First-principles data

r2SCAN run on tetragonal ordered Zr2.5Ti1.5CoAg3 [I4mm, no. 107], pressure: 2.5 GPa finished: electronic density of states near the Fermi level (within about 0.4 eV) = 0.889 states/eV per atom, spin polarization near the Fermi level = 18.86 %, maximum spin magnetic moment on a single atom = 1.387 Bohr magnetons